Calculations on MgZn₂In₄Al₃SnSbN₁₂ (P1, No. 1) with DFT (r2SCAN) yield a ΔE_f of -0.50 eV atom⁻¹.